Simulation summary

Within r²SCAN, phase Pi Al$_3$Si$_2$O$_7$(OH)$_3$ is found to have an elastic tensor component C$_{44}$ of 90.1 GPa, an elastic tensor component C$_{55}$ of 94.0 GPa, an elastic tensor component C$_{66}$ of 94.2 GPa, an elastic tensor component C$_{14}$ of -11.8 GPa, an elastic tensor component C$_{15}$ of -37.1 GPa and an elastic tensor component C$_{16}$ of -20.8 GPa.